First-principles data

According to Boltzmann equation in r2SCAN+rVV10, K2TeSe3 (P2_1/c) has a proportion of κ_L due to wave-like phonon tunnelling at 300 K (Boltzmann equation, r2SCAN) of 25.06 %, an anisotropy factor κ_lat(max)/κ_lat(min) at T = 300 K from the BTE with the r2SCAN meta-GGA of 2.29, a worst-direction phonon thermal conductivity k_ph at 300 K (Boltzmann transport, r2SCAN) of 0.36 W m⁻¹ K⁻¹, a mean relative spectral width of the phonon modes at 300 K from Boltzmann transport theory at the r²SCAN level of 4.53 % and a lattice thermal conductivity (κ_xx + κ_yy + κ_zz)/3 at 300 K (r2SCAN, BTE) of 0.58 W m⁻¹ K⁻¹.
According to Boltzmann equation in r2SCAN, BeB2C2 (Pmmn) has a proportion of κ_L due to wave-like phonon tunnelling at 300 K (Boltzmann equation, r2SCAN) of 0.00 %, an anisotropy factor κ_lat(max)/κ_lat(min) at T = 300 K from the BTE with the r2SCAN meta-GGA of 3.84, a worst-direction phonon thermal conductivity k_ph at 300 K (Boltzmann transport, r2SCAN) of 42.71 W m⁻¹ K⁻¹, a mean phonon Γ/ω (r2SCAN, 300 K) of 0.4 % and an isotropic average of the lattice thermal conductivity at 300 K at the r2SCAN level of 122.17 W m⁻¹ K⁻¹.
At the Boltzmann equation in r2SCAN level, digallium tritelluride (Cc) shows a proportion of κ_L due to wave-like phonon tunnelling at 300 K (Boltzmann equation, r2SCAN) of 1.81 %, an anisotropy factor κ_lat(max)/κ_lat(min) at T = 300 K from the BTE with the r2SCAN meta-GGA of 1.43, a worst-direction phonon thermal conductivity k_ph at 300 K (Boltzmann transport, r2SCAN) of 2.67 W m⁻¹ K⁻¹, a mean relative spectral width of the phonon modes at 300 K from Boltzmann transport theory at the r²SCAN level of 1.10 % and an isotropic average of the lattice thermal conductivity at 300 K at the r2SCAN level of 3.26 W m⁻¹ K⁻¹. Measurements on Ga2Te3 (sphalerite, F-43m) find a thermal conductivity of 0.469 W/(m K) (300 K, lattice part).
At the Boltzmann equation in r2SCAN level, BeAl2SiN4 (I-42m) shows a proportion of κ_L due to wave-like phonon tunnelling at 300 K (Boltzmann equation, r2SCAN) of 0.29 %, an anisotropy factor κ_lat(max)/κ_lat(min) at T = 300 K from the BTE with the r2SCAN meta-GGA of 1.16, a worst-direction phonon thermal conductivity k_ph at 300 K (Boltzmann transport, r2SCAN) of 102.00 W m⁻¹ K⁻¹, a mean phonon Γ/ω (r2SCAN, 300 K) of 0.2 % and an isotropic average of the lattice thermal conductivity at 300 K at the r2SCAN level of 107.46 W m⁻¹ K⁻¹.
At the Boltzmann equation in r2SCAN level, Mg3ZnO4 (Cm) shows a proportion of κ_L due to wave-like phonon tunnelling at 300 K (Boltzmann equation, r2SCAN) of 0.59 %, an anisotropy factor κ_lat(max)/κ_lat(min) at T = 300 K from the BTE with the r2SCAN meta-GGA of 1.35, a worst-direction phonon thermal conductivity k_ph at 300 K (Boltzmann transport, r2SCAN) of 30.64 W m⁻¹ K⁻¹, a mean relative spectral width of the phonon modes at 300 K from Boltzmann transport theory at the r²SCAN level of 0.66 % and an isotropic average of the lattice thermal conductivity at 300 K at the r2SCAN level of 34.7 W m⁻¹ K⁻¹.
According to Boltzmann equation in r2SCAN+rVV10, Cd2SeS (P3m1) has a proportion of κ_L due to wave-like phonon tunnelling at 300 K (Boltzmann equation, r2SCAN) of 0.91 %, an anisotropy factor κ_lat(max)/κ_lat(min) at T = 300 K from the BTE with the r2SCAN meta-GGA of 1.07, a worst-direction phonon thermal conductivity k_ph at 300 K (Boltzmann transport, r2SCAN) of 6.13 W m⁻¹ K⁻¹, a mean relative spectral width of the phonon modes at 300 K from Boltzmann transport theory at the r²SCAN level of 1.91 % and an isotropically averaged lattice contribution to the thermal conductivity at 300 K (vdW-corrected r2SCAN) of 6.4 W m⁻¹ K⁻¹.
According to Boltzmann equation in r2SCAN, Na3CoO3 (P-1) has a proportion of κ_L due to wave-like phonon tunnelling at 300 K (Boltzmann equation, r2SCAN) of 16.40 % and a mean phonon Γ/ω (r2SCAN, 300 K) of 3.7 %.
According to Boltzmann equation in r2SCAN, HfSnO4 (Cmmm) has a proportion of κ_L due to wave-like phonon tunnelling at 300 K (Boltzmann equation, r2SCAN) of 1.01 %, a ratio of the largest to the smallest principal lattice thermal conductivity at 300 K calculated with r2SCAN of 1.84, a minimum over directions of the r2SCAN lattice thermal conductivity (LTC) at 300 K of 25.41 W m⁻¹ K⁻¹, a mean phonon Γ/ω (r2SCAN, 300 K) of 1.0 % and a lattice thermal conductivity (κ_xx + κ_yy + κ_zz)/3 at 300 K (r2SCAN, BTE) of 33.10 W m⁻¹ K⁻¹.
According to Boltzmann equation in r2SCAN+rVV10, CdZnSb2 (P212121) has a proportion of κ_L due to wave-like phonon tunnelling at 300 K (Boltzmann equation, r2SCAN) of 13.54 %, an anisotropy factor κ_lat(max)/κ_lat(min) at T = 300 K from the BTE with the r2SCAN meta-GGA of 1.26, a worst-direction phonon thermal conductivity k_ph at 300 K (Boltzmann transport, r2SCAN) of 0.96 W m⁻¹ K⁻¹, a mean relative spectral width of the phonon modes at 300 K from Boltzmann transport theory at the r²SCAN level of 5.43 % and an isotropically averaged lattice contribution to the thermal conductivity at 300 K (vdW-corrected r2SCAN) of 1.1 W m⁻¹ K⁻¹.
According to Boltzmann equation in r2SCAN, Hf2TiO6 (P42/mnm) has a proportion of κ_L due to wave-like phonon tunnelling at 300 K (Boltzmann equation, r2SCAN) of 7.58 %, an anisotropy factor κ_lat(max)/κ_lat(min) at T = 300 K from the BTE with the r2SCAN meta-GGA of 1.16, a worst-direction phonon thermal conductivity k_ph at 300 K (Boltzmann transport, r2SCAN) of 7.11 W m⁻¹ K⁻¹, a mean relative spectral width of the phonon modes at 300 K from Boltzmann transport theory at the r²SCAN level of 3.17 % and an isotropic average of the lattice thermal conductivity at 300 K at the r2SCAN level of 7.5 W m⁻¹ K⁻¹.
At the Boltzmann equation in r2SCAN level, Y3BiO7 (Cmcm) shows a proportion of κ_L due to wave-like phonon tunnelling at 300 K (Boltzmann equation, r2SCAN) of 19.56 %, an anisotropy factor κ_lat(max)/κ_lat(min) at T = 300 K from the BTE with the r2SCAN meta-GGA of 1.38, a worst-direction phonon thermal conductivity k_ph at 300 K (Boltzmann transport, r2SCAN) of 2.45 W m⁻¹ K⁻¹, a mean relative spectral width of the phonon modes at 300 K from Boltzmann transport theory at the r²SCAN level of 5.87 % and an isotropic average of the lattice thermal conductivity at 300 K at the r2SCAN level of 2.81 W m⁻¹ K⁻¹.
According to Boltzmann equation in r2SCAN+rVV10, silver aluminium telluride (I-42d) has a proportion of κ_L due to wave-like phonon tunnelling at 300 K (Boltzmann equation, r2SCAN) of 5.56 %, an anisotropy factor κ_lat(max)/κ_lat(min) at T = 300 K from the BTE with the r2SCAN meta-GGA of 1.10, a worst-direction phonon thermal conductivity k_ph at 300 K (Boltzmann transport, r2SCAN) of 1.44 W m⁻¹ K⁻¹, a mean relative spectral width of the phonon modes at 300 K from Boltzmann transport theory at the r²SCAN level of 2.72 % and a lattice thermal conductivity (κ_xx + κ_yy + κ_zz)/3 at 300 K (r2SCAN, BTE) of 1.53 W m⁻¹ K⁻¹.
At the Boltzmann equation in r2SCAN level, hexagonal FeInO3 (P6_3/mmc) shows a proportion of κ_L due to wave-like phonon tunnelling at 300 K (Boltzmann equation, r2SCAN) of 1.61 % and a mean relative spectral width of the phonon modes at 300 K from Boltzmann transport theory at the r²SCAN level of 1.61 %.
At the Boltzmann equation in r2SCAN level, Cu2BeSnTe4 (I-4) shows a proportion of κ_L due to wave-like phonon tunnelling at 300 K (Boltzmann equation, r2SCAN) of 0.66 %, an anisotropy factor κ_lat(max)/κ_lat(min) at T = 300 K from the BTE with the r2SCAN meta-GGA of 1.13, a worst-direction phonon thermal conductivity k_ph at 300 K (Boltzmann transport, r2SCAN) of 7.74 W m⁻¹ K⁻¹, a mean relative spectral width of the phonon modes at 300 K from Boltzmann transport theory at the r²SCAN level of 1.10 % and a lattice thermal conductivity (κ_xx + κ_yy + κ_zz)/3 at 300 K (r2SCAN, BTE) of 8.39 W m⁻¹ K⁻¹.
According to Boltzmann equation in r2SCAN, Mg3CdS4 (P-43m) has a proportion of κ_L due to wave-like phonon tunnelling at 300 K (Boltzmann equation, r2SCAN) of 1.83 %, an anisotropy factor κ_lat(max)/κ_lat(min) at T = 300 K from the BTE with the r2SCAN meta-GGA of 1.00, a minimum over directions of the r2SCAN lattice thermal conductivity (LTC) at 300 K of 12.7 W m⁻¹ K⁻¹, a mean relative spectral width of the phonon modes at 300 K from Boltzmann transport theory at the r²SCAN level of 0.94 % and a lattice thermal conductivity (κ_xx + κ_yy + κ_zz)/3 at 300 K (r2SCAN, BTE) of 12.69 W m⁻¹ K⁻¹.
According to Boltzmann equation in r2SCAN, Pt2In2O7 (Fd-3m) has a proportion of κ_L due to wave-like phonon tunnelling at 300 K (Boltzmann equation, r2SCAN) of 2.63 %, an anisotropy factor κ_lat(max)/κ_lat(min) at T = 300 K from the BTE with the r2SCAN meta-GGA of 1.00, a worst-direction phonon thermal conductivity k_ph at 300 K (Boltzmann transport, r2SCAN) of 15.87 W m⁻¹ K⁻¹, a mean phonon Γ/ω (r2SCAN, 300 K) of 1.2 % and an isotropic average of the lattice thermal conductivity at 300 K at the r2SCAN level of 15.87 W m⁻¹ K⁻¹.
At the Boltzmann equation in r2SCAN level, orthorhombic lanthanum indate shows a proportion of κ_L due to wave-like phonon tunnelling at 300 K (Boltzmann equation, r2SCAN) of 12.31 %, an anisotropy factor κ_lat(max)/κ_lat(min) at T = 300 K from the BTE with the r2SCAN meta-GGA of 1.02, a worst-direction phonon thermal conductivity k_ph at 300 K (Boltzmann transport, r2SCAN) of 3.87 W m⁻¹ K⁻¹, a mean relative spectral width of the phonon modes at 300 K from Boltzmann transport theory at the r²SCAN level of 3.36 %, a lattice thermal conductivity (κ_xx + κ_yy + κ_zz)/3 at 300 K (r2SCAN, BTE) of 3.91 W m⁻¹ K⁻¹ and a r2SCAN orientationally averaged lattice thermal conductivity κ_lat for 20 nm grains at 300 K of 1.98 W m⁻¹ K⁻¹.
At the Boltzmann equation in r2SCAN level, MgZnO2 (P3m1) shows a proportion of κ_L due to wave-like phonon tunnelling at 300 K (Boltzmann equation, r2SCAN) of 0.24 %, an anisotropy factor κ_lat(max)/κ_lat(min) at T = 300 K from the BTE with the r2SCAN meta-GGA of 1.42, a worst-direction phonon thermal conductivity k_ph at 300 K (Boltzmann transport, r2SCAN) of 36.09 W m⁻¹ K⁻¹, a mean relative spectral width of the phonon modes at 300 K from Boltzmann transport theory at the r²SCAN level of 0.86 %, a lattice thermal conductivity (κ_xx + κ_yy + κ_zz)/3 at 300 K (r2SCAN, BTE) of 46.25 W m⁻¹ K⁻¹ and a r2SCAN orientationally averaged lattice thermal conductivity κ_lat for 20 nm grains at 300 K of 12.34 W m⁻¹ K⁻¹.
At the Boltzmann equation in r2SCAN level, Tb2SnS5 (Pbam) shows a proportion of κ_L due to wave-like phonon tunnelling at 300 K (Boltzmann equation, r2SCAN) of 5.90 %, an anisotropy factor κ_lat(max)/κ_lat(min) at T = 300 K from the BTE with the r2SCAN meta-GGA of 1.82, a worst-direction phonon thermal conductivity k_ph at 300 K (Boltzmann transport, r2SCAN) of 2.61 W m⁻¹ K⁻¹, a mean relative spectral width of the phonon modes at 300 K from Boltzmann transport theory at the r²SCAN level of 1.85 %, a lattice thermal conductivity (κ_xx + κ_yy + κ_zz)/3 at 300 K (r2SCAN, BTE) of 3.65 W m⁻¹ K⁻¹ and a r2SCAN orientationally averaged lattice thermal conductivity κ_lat for 20 nm grains at 300 K of 1.7 W m⁻¹ K⁻¹.
At the Boltzmann equation in r2SCAN level, Ga2Si2O7 (P2_1/c) shows a proportion of κ_L due to wave-like phonon tunnelling at 300 K (Boltzmann equation, r2SCAN) of 3.67 %, an anisotropy factor κ_lat(max)/κ_lat(min) at T = 300 K from the BTE with the r2SCAN meta-GGA of 1.32, a minimum over directions of the r2SCAN lattice thermal conductivity (LTC) at 300 K of 8.68 W m⁻¹ K⁻¹, a mean relative spectral width of the phonon modes at 300 K from Boltzmann transport theory at the r²SCAN level of 1.48 % and a lattice thermal conductivity (κ_xx + κ_yy + κ_zz)/3 at 300 K (r2SCAN, BTE) of 10.19 W m⁻¹ K⁻¹.
According to Boltzmann equation in r2SCAN, scheelite-type calcium molybdate (I4_1/a) has a proportion of κ_L due to wave-like phonon tunnelling at 300 K (Boltzmann equation, r2SCAN) of 10.85 %, an anisotropy factor κ_lat(max)/κ_lat(min) at T = 300 K from the BTE with the r2SCAN meta-GGA of 1.09, a worst-direction phonon thermal conductivity k_ph at 300 K (Boltzmann transport, r2SCAN) of 3.31 W m⁻¹ K⁻¹, a mean relative spectral width of the phonon modes at 300 K from Boltzmann transport theory at the r²SCAN level of 2.42 % and an isotropic average of the lattice thermal conductivity at 300 K at the r2SCAN level of 3.5 W m⁻¹ K⁻¹. Measurements on it find a thermal conductivity of 0.04 W/(cm K) (scheelite, single crystal).
According to Boltzmann equation in r2SCAN, InGaSnO5 (P2/m) has a proportion of κ_L due to wave-like phonon tunnelling at 300 K (Boltzmann equation, r2SCAN) of 2.93 %, an anisotropy factor κ_lat(max)/κ_lat(min) at T = 300 K from the BTE with the r2SCAN meta-GGA of 3.38, a worst-direction phonon thermal conductivity k_ph at 300 K (Boltzmann transport, r2SCAN) of 7.18 W m⁻¹ K⁻¹, a mean relative spectral width of the phonon modes at 300 K from Boltzmann transport theory at the r²SCAN level of 1.01 % and an isotropic average of the lattice thermal conductivity at 300 K at the r2SCAN level of 14.0 W m⁻¹ K⁻¹.
At the Boltzmann equation in r2SCAN+rVV10 level, MgCd2Se3 (Imm2) shows a proportion of κ_L due to wave-like phonon tunnelling at 300 K (Boltzmann equation, r2SCAN) of 1.66 %, an anisotropy factor κ_lat(max)/κ_lat(min) at T = 300 K from the BTE with the r2SCAN meta-GGA of 1.32, a worst-direction phonon thermal conductivity k_ph at 300 K (Boltzmann transport, r2SCAN) of 4.34 W m⁻¹ K⁻¹, a mean relative spectral width of the phonon modes at 300 K from Boltzmann transport theory at the r²SCAN level of 1.74 % and a lattice thermal conductivity (κ_xx + κ_yy + κ_zz)/3 at 300 K (r2SCAN, BTE) of 4.98 W m⁻¹ K⁻¹.
At the Boltzmann equation in r2SCAN level, B3 beryllium telluride shows a proportion of κ_L due to wave-like phonon tunnelling at 300 K (Boltzmann equation, r2SCAN) of 0.23 %, an anisotropy factor κ_lat(max)/κ_lat(min) at T = 300 K from the BTE with the r2SCAN meta-GGA of 1.00, a minimum over directions of the r2SCAN lattice thermal conductivity (LTC) at 300 K of 77.3 W m⁻¹ K⁻¹, a mean relative spectral width of the phonon modes at 300 K from Boltzmann transport theory at the r²SCAN level of 0.23 % and a lattice thermal conductivity (κ_xx + κ_yy + κ_zz)/3 at 300 K (r2SCAN, BTE) of 77.28 W m⁻¹ K⁻¹.
According to Boltzmann equation in r2SCAN+rVV10, Rb2MgGeTe4 (I-42m) has a proportion of κ_L due to wave-like phonon tunnelling at 300 K (Boltzmann equation, r2SCAN) of 6.41 %, an anisotropy factor κ_lat(max)/κ_lat(min) at T = 300 K from the BTE with the r2SCAN meta-GGA of 2.08, a worst-direction phonon thermal conductivity k_ph at 300 K (Boltzmann transport, r2SCAN) of 0.82 W m⁻¹ K⁻¹, a mean relative spectral width of the phonon modes at 300 K from Boltzmann transport theory at the r²SCAN level of 1.99 % and an isotropically averaged lattice contribution to the thermal conductivity at 300 K (vdW-corrected r2SCAN) of 1.11 W m⁻¹ K⁻¹.
At the Boltzmann equation in r2SCAN level, MgCdTe2 (P-4m2) shows a proportion of κ_L due to wave-like phonon tunnelling at 300 K (Boltzmann equation, r2SCAN) of 0.70 %, an anisotropy factor κ_lat(max)/κ_lat(min) at T = 300 K from the BTE with the r2SCAN meta-GGA of 1.17, a worst-direction phonon thermal conductivity k_ph at 300 K (Boltzmann transport, r2SCAN) of 5.36 W m⁻¹ K⁻¹, a mean phonon Γ/ω (r2SCAN, 300 K) of 1.2 % and a lattice thermal conductivity (κ_xx + κ_yy + κ_zz)/3 at 300 K (r2SCAN, BTE) of 5.96 W m⁻¹ K⁻¹.
At the Boltzmann equation in r2SCAN level, MnMoN2 (Pbcm) shows a proportion of κ_L due to wave-like phonon tunnelling at 300 K (Boltzmann equation, r2SCAN) of 1.65 % and a mean relative spectral width of the phonon modes at 300 K from Boltzmann transport theory at the r²SCAN level of 0.76 %.
At the Boltzmann equation in r2SCAN level, In6WO12 (R-3) shows a proportion of κ_L due to wave-like phonon tunnelling at 300 K (Boltzmann equation, r2SCAN) of 19.08 %, an anisotropy factor κ_lat(max)/κ_lat(min) at T = 300 K from the BTE with the r2SCAN meta-GGA of 1.26, a worst-direction phonon thermal conductivity k_ph at 300 K (Boltzmann transport, r2SCAN) of 3.23 W m⁻¹ K⁻¹, a mean relative spectral width of the phonon modes at 300 K from Boltzmann transport theory at the r²SCAN level of 3.95 % and an isotropic average of the lattice thermal conductivity at 300 K at the r2SCAN level of 3.51 W m⁻¹ K⁻¹.
According to Boltzmann equation in r2SCAN, CuNbO3 (C2/m) has a proportion of κ_L due to wave-like phonon tunnelling at 300 K (Boltzmann equation, r2SCAN) of 30.01 %, an anisotropy factor κ_lat(max)/κ_lat(min) at T = 300 K from the BTE with the r2SCAN meta-GGA of 2.18, a worst-direction phonon thermal conductivity k_ph at 300 K (Boltzmann transport, r2SCAN) of 1.14 W m⁻¹ K⁻¹, a mean relative spectral width of the phonon modes at 300 K from Boltzmann transport theory at the r²SCAN level of 6.01 %, a lattice thermal conductivity (κ_xx + κ_yy + κ_zz)/3 at 300 K (r2SCAN, BTE) of 1.67 W m⁻¹ K⁻¹ and a r2SCAN orientationally averaged lattice thermal conductivity κ_lat for 50 nm grains at 300 K of 1.3 W m⁻¹ K⁻¹.
According to Boltzmann equation in r2SCAN+rVV10, 2H-LiNbSe2 has a proportion of κ_L due to wave-like phonon tunnelling at 300 K (Boltzmann equation, r2SCAN) of 0.96 %, an anisotropy factor κ_lat(max)/κ_lat(min) at T = 300 K from the BTE with the r2SCAN meta-GGA of 4.72, a worst-direction phonon thermal conductivity k_ph at 300 K (Boltzmann transport, r2SCAN) of 2.86 W m⁻¹ K⁻¹, a mean relative spectral width of the phonon modes at 300 K from Boltzmann transport theory at the r²SCAN level of 1.83 % and a lattice thermal conductivity (κ_xx + κ_yy + κ_zz)/3 at 300 K (r2SCAN, BTE) of 9.96 W m⁻¹ K⁻¹.
According to Boltzmann equation in r2SCAN, tantalum borate (I4_1/amd) has a proportion of κ_L due to wave-like phonon tunnelling at 300 K (Boltzmann equation, r2SCAN) of 1.00 %, an anisotropy factor κ_lat(max)/κ_lat(min) at T = 300 K from the BTE with the r2SCAN meta-GGA of 1.20, a worst-direction phonon thermal conductivity k_ph at 300 K (Boltzmann transport, r2SCAN) of 43.12 W m⁻¹ K⁻¹, a mean relative spectral width of the phonon modes at 300 K from Boltzmann transport theory at the r²SCAN level of 0.65 %, a lattice thermal conductivity (κ_xx + κ_yy + κ_zz)/3 at 300 K (r2SCAN, BTE) of 46.04 W m⁻¹ K⁻¹ and a r2SCAN orientationally averaged lattice thermal conductivity κ_lat for 20 nm grains at 300 K of 9.02 W m⁻¹ K⁻¹.
At the Boltzmann equation in r2SCAN level, Ba3In2O6 (I4/mmm) shows a proportion of κ_L due to wave-like phonon tunnelling at 300 K (Boltzmann equation, r2SCAN) of 15.31 %, an anisotropy factor κ_lat(max)/κ_lat(min) at T = 300 K from the BTE with the r2SCAN meta-GGA of 1.38, a worst-direction phonon thermal conductivity k_ph at 300 K (Boltzmann transport, r2SCAN) of 1.89 W m⁻¹ K⁻¹, a mean phonon Γ/ω (r2SCAN, 300 K) of 5.6 % and an isotropic average of the lattice thermal conductivity at 300 K at the r2SCAN level of 2.37 W m⁻¹ K⁻¹.